First-principles data

Formula  Case  Functional  Remark  Gibbs energy of reaction at 100 °C and 1 bar [kJ/mol]  Gibbs energy of reaction at 200 °C and 1 bar [kJ/mol]  Gibbs energy of reaction at 300 °C and 1 bar [kJ/mol]  Gibbs energy of reaction at 400 °C and 1 bar [kJ/mol]
the gas-phase reaction SiCl(CH3)3 + Si(OSiH3)3 → Si(CH3)3 + SiCl(OSiH3)3  second reactant: a molecular model of an E′ centre, which is a threefold Si with an unpaired electron; surface modeled: silica  ωB97M-V//ωB97X-D3(BJ)  not checked against measurements  -2.9  -2.2  -1.5  -0.7